cubic CaY₂S₄ (Fd3̄m) by DFT-r2SCAN -> density 3.04 g/cm³, energy above competing phases 43 meV/atom, cohesive energy 5.54 eV/atom; vs measured: CaY2S4 (Yb3S4 type, Pnma): density = 3.48 g/cm³ (low-temperature modification, X-ray)
Na2Sn2S3 (I213) by DFT-r2SCAN -> density 3.58 g/cm³, energy above competing phases 50 meV/atom, cohesive energy 3.34 eV/atom
Sr2LaO3 (C2/m) by r2SCAN+rVV10 -> density 5.92 g/cm³, energy above competing phases 32 meV/atom, cohesive energy 5.82 eV/atom, states at Fermi level 0.18 per eV per atom
rhombohedral GeSiAs₂ (R3m) by r2SCAN+rVV10 -> density 4.42 g/cm³, energy above competing phases 25 meV/atom, cohesive energy 3.81 eV/atom
monoclinic LiAlGe₂Si₅As₂ (C2/m) by DFT-r2SCAN -> density 3.33 g/cm³, energy above competing phases 38 meV/atom, cohesive energy 4.02 eV/atom
tetragonal Na₂BaO (P4/nmm) by DFT-r2SCAN -> density 2.85 g/cm³, energy above competing phases 34 meV/atom, cohesive energy 3.10 eV/atom, states at Fermi level 0.26 per eV per atom
tetragonal BaLaO₂ (I4₁/amd) by DFT-r2SCAN -> density 6.77 g/cm³, energy above competing phases 137 meV/atom, cohesive energy 5.78 eV/atom, states at Fermi level 0.32 per eV per atom
MgZnSi2As4 (I-4) by DFT-r2SCAN -> density 4.12 g/cm³, energy above competing phases 14 meV/atom, cohesive energy 3.34 eV/atom
monoclinic Cs₃CuSiTe₄ (Cm) by DFT-r2SCAN -> density 4.30 g/cm³, energy above competing phases 28 meV/atom, cohesive energy 2.99 eV/atom
orthorhombic BeI₂ (Pna2₁) by DFT-r2SCAN -> density 4.33 g/cm³, energy above competing phases 20 meV/atom, cohesive energy 2.75 eV/atom; vs measured: BeI2 (phase not stated): density = 4.325 g/cm³, cohesive energy = 2.52 eV per atom (heats of formation)
LaSm2Th4N7 (R-3m) by DFT-r2SCAN -> density 10.13 g/cm³, energy above competing phases 6 meV/atom, states at Fermi level 0.29 per eV per atom
tetragonal La₄NdRu₄As₂P₂O₆ (I4mm) by DFT-r2SCAN -> density 6.96 g/cm³, energy above competing phases 53 meV/atom, states at Fermi level 0.26 per eV per atom
pyrite-type MgO₂ by DFT-r2SCAN -> density 3.31 g/cm³, energy above competing phases 121 meV/atom, cohesive energy 4.33 eV/atom; vs measured: density = 3.3 g/cm³, cohesive energy = 303.6 kcal/mol (single crystal, atomization enthalpy at 298.15 K)
TaB (Fm-3m), no spin by DFT-r2SCAN -> density 13.23 g/cm³, cohesive energy 7.80 eV/atom, states at Fermi level 0.156 per eV per atom; vs measured: TaB (orthorhombic, Cmcm): density = 14.2 g/cm³ (298 K)
cubic Zr₇S₈ (Fm3̄m) by DFT-r2SCAN -> density 5.32 g/cm³, cohesive energy 5.91 eV/atom, states at Fermi level 0.612 per eV per atom
tetragonal Ho₅RhAu₉ (I4mm) by DFT-r2SCAN -> density 14.84 g/cm³, energy above competing phases 34 meV/atom, states at Fermi level 0.35 per eV per atom
orthorhombic BaAg₂SnSe₄ (I222) by DFT-r2SCAN -> density 5.71 g/cm³, energy above competing phases -34 meV/atom, cohesive energy 3.51 eV/atom; vs measured: density = 5.941 g/cm³ (orthorhombic, calculated from X-ray cell)
cubic Ru₂NbGe (Fm3̄m) by DFT-PBEsol -> density 10.58 g/cm³, energy above competing phases 91 meV/atom, states at Fermi level 1.49 per eV per atom
tetragonal Cu₅AgBe₄ (P4mm) by DFT-r2SCAN -> density 7.26 g/cm³, energy above competing phases 57 meV/atom, cohesive energy 3.79 eV/atom, states at Fermi level 0.23 per eV per atom
tetragonal SiS₂ by DFT-r2SCAN -> density 2.28 g/cm³, energy above competing phases 22 meV/atom, cohesive energy 4.26 eV/atom; vs measured: SiS2 (Ibam): density = 2020 kg/m³ (298 K), cohesive energy = 4.21 eV per atom (heats of formation)
tetragonal HfNbCN (P4/mmm) by DFT-r2SCAN -> density 10.72 g/cm³, cohesive energy 7.47 eV/atom, states at Fermi level 0.347 per eV per atom
alpha-WB (I41/amd) by DFT-PBEsol -> density 15.76 g/cm³, energy above competing phases -81 meV/atom, states at Fermi level 0.30 per eV per atom; vs measured: density = 16 g/cm³ (tetragonal, X-ray density)
Nd2MgSnO6 (P21/c) by DFT-r2SCAN -> density 6.92 g/cm³, energy above competing phases -5 meV/atom
rhombohedral ScMo(BO₃)₂ (R3̄) by DFT-r2SCAN -> density 4.28 g/cm³, energy above competing phases 40 meV/atom, cohesive energy 6.62 eV/atom